{"compound": "Si–Si scission by aqueous NH4⁺/HF2⁻ in SiH(SiH3)(OH)-SiH3 (Si cluster model)", "system": "3 further explicit waters, etchant at 1 mol/L, its parts already together, an alternative to the lowest path found, associative path", "method": "ωB97M-V/C-PCM//B3LYP-D4", "remark": "this method missed its lab check", "Gibbs energy barrier at 25 °C (largest rise from the reactants or any minimum reached first) [kJ/mol]": 79.0}
{"compound": "Ge(110):H, one H on each top Ge atom, after substituting Cl for 0.7 H per nm²", "system": "reaction H(surface) + 1/2 Cl2(g) → Cl(surface) + 1/2 H2(g), 1.36 nm² cell", "method": "HSE06//r2SCAN+rVV10", "remark": "r2SCAN+rVV10 missed its lab check on metals", "mean reaction energy (from zero up to this coverage) [eV]": -1.50}
{"compound": "alpha-quartz silica", "space_group": "P3_221, No. 154", "system": "oxygen-phosphorus pair (O_i–P_Si), net spin 1 μB at charge 0 and 0 μB at charge -1, in a metastable form at charge 0", "method": "HSE", "transition level above valence band (0/-1) [eV]": 2.84, "transition level below conduction band (0/-1) [eV]": 4.98}
{"compound": "amorphous InGaZnO_x (In/Ga/Zn molar ratio 2/1/2)", "system": "O atom (bonded to 1 In, 1 Ga and 2 Zn at 1.80 to 2.23 Å), defect-free, quenched sample 6", "method": "LAK on r2SCAN geometries", "remark": "such values missed their lab check; a learned potential made the glass", "quadrupole coupling C_Q of ¹⁷O [MHz]": -2.49}
{"compound": "H2O2 oxidation of the Ge–Ge linkage of GeH2(GeH3)-GeH3 (a molecular model of germanium) in water", "system": "6 further explicit waters, etchant at 1 mol/L, one-step oxidation", "method": "B3LYP-D4/C-PCM", "remark": "this method missed its lab check; ωB97M-V's barriers for Ge and SiGe are far above those from measured etch rates", "Gibbs energy rise at 25 °C (between the two points that set ωB97M-V's barrier) [kJ/mol]": 166.6}
{"compound": "amorphous ZrO2 on amorphous Al2O3", "system": "Zr atom (bonded to 5 O at 1.92 to 2.28 Å; 1.8 Å from the defect's centre; 4.5 Å into the amorphous ZrO2 from the interface) at an O vacancy (charge 0; 5.7 Å into the amorphous ZrO2 from the interface) in a stack", "method": "HSE06 ΔSCF", "remark": "atoms' shifts narrowly missed their lab check; one small model of the interface; includes a wider rearrangement of the stack", "core-level Zr 3d binding-energy shift (relative to the same atom without the defect) [eV]": -1.11}
{"compound": "HfO2/Si(001) stack", "system": "Si atom (bonded to 1 P at 2.20 Å and 3 Si at 2.37 to 2.42 Å; bonded to the added P; 1.6 Å into the Si from the interface) at a Si dangling bond (backed by two Si and one O) with P in place of the Si (charge -2; 0.4 Å into the Si from the interface) in a stack", "method": "HSE06 ΔSCF", "remark": "atoms' shifts narrowly missed their lab check; one small model of the interface; includes a wider rearrangement of the stack; the frozen core made Si's shifts 12% too large in test molecules", "core-level Si 2p binding-energy shift (relative to the same atom without the defect) [eV]": -0.31}
{"compound": "monoclinic HfO2(001) hydroxylated to 7.6 bridged OH groups/nm²", "system": "Mo atom (bonded to 6 F, and to O of the surface) of intact adsorbed MoF6, coverage 0.95 per nm²", "method": "HSE06 ΔSCF on r2SCAN+rVV10 geometries", "remark": "not checked against measurements; at best metastable, as a reacted form is lower; less sure, as electrons probably drifted into a level that the hole pulls down; less sure for a transition metal in a compound", "core-level Mo 3d5/2 binding-energy shift (relative to Mo bonded to 6 F in gaseous MoF6) [eV]": -3.83}
{"compound": "balanced reaction 5 Ti(CH3)Cl3 + 7 Si3H8 → Ti5Si3 + 3 SiH3CH3 + 15 SiH3Cl + 2 CH4 (solid Ti5Si3, all other species gaseous)", "method": "RPBE//rev-vdW-DF2", "remark": "this method missed its lab check, putting depositions too far uphill", "electronic reaction energy [eV]": -2.61, "reaction free energy with each gas at 1 bar (200 °C) [eV]": -5.79, "reaction free energy with each gas at 1 bar (300 °C) [eV]": -6.45, "reaction free energy with each gas at 1 bar (400 °C) [eV]": -7.09}
{"compound": "amorphous InGaZnO_x (In/Ga/Zn molar ratio 3/1/1)", "system": "Zn atom (bonded to 4 O; 2.92 Å from the defect) at an O vacancy holding two H (charge 0; as two H on metals; the missing O was bonded to 3 In and 1 Zn; nearest metals In at 2.1 Å, In at 2.1 Å, Zn at 2.3 Å, In at 2.5 Å and Zn at 2.9 Å)", "method": "r²SCAN", "remark": "not checked against measurements; a learned potential made the glass; with the core hole its sign may differ", "initial-state Zn 1s binding-energy shift (relative to its element's mean in the defect-free film) [eV]": 0.10, "initial-state Zn 1s binding-energy shift (relative to the same atom without the defect) [eV]": -0.04}
{"compound": "silicon-I", "system": "manganese-gallium pair (Mn_i–Ga_Si), charge 0, spin 2, about Cs symmetry, nucleus: Ga with 4 Si at 2.34 to 2.47 Å and 1 Mn at 2.49 Å, part of the defect, 2.49 Å from the atom with the most spin", "method": "PBEsol on HSE06 geometries", "net spin on the atom (in its Voronoi cell) [electrons]": 0.079}
{"compound": "Zn2SnO4 (P4122) with Ti on 6.25% of the Zn sites (1.5×10²¹ cm⁻³)", "system": "periodic array of neutral dopants, site beside 6 O, at the undoped r2SCAN lattice, site symmetry 2, no spin-orbit coupling", "method": "HSE06 on r2SCAN geometries", "remark": "not checked against measurements", "Fermi level above the conduction band edge (undoped host with as many electrons in rigid bands) [eV]": 1.385, "density of states at the Fermi level (undoped host with as many electrons in rigid bands) [per eV per cm³]": 2.2e+21}
{"compound": "zirconium", "space_group": "P6_3/mmc, No. 194", "system": "Ag substituting for Zr at an ⟨a⟩-type edge dislocation on the prismatic plane, Burgers vector 1/3⟨11-20⟩, line along [0001], glide plane (1-100), one defect per 10.2 Å of line", "method": "r2SCAN on PBEsol geometries", "remark": "this method missed its lab check in other metals", "binding energy to the dislocation (positive if they attract) [eV]": 0.63}
{"compound": "B4 zinc oxide", "system": "vacancy-gallium pair (V_Zn–Ga_Zn), net spin 1 μB at charge 0 and 0 μB at charge -1", "method": "HSE", "remark": "such values missed their lab check", "emission width at 0 K (electron capture at charge 0) [eV]": 0.45}
{"compound": "zinc-blende SiGe", "space_group": "F-43m", "system": "Ni on Si's site, an ordered alloy, charge -2, spin 1, about C3v symmetry, nucleus: Si with 4 Ge at 2.40 Å, 7.84 Å from the atom with the most spin, mean of 6 alike", "method": "HSE", "net spin on the atom (in its Voronoi cell) [electrons]": 0.009, "net s spin on the atom (in its PAW sphere) [electrons]": 0.001, "net p spin on the atom (in its PAW sphere) [electrons]": 0.003}
{"compound": "zinc-blende GaP", "space_group": "F-43m", "system": "Cr on Ga's site, in its lowest form at each charge", "method": "DD-r2SCAN", "remark": "not checked against measurements", "isotropic principal value of the elastic dipole (positive if it expands the crystal) (charge +1, Fermi level at the valence band top) [eV]": 0.1}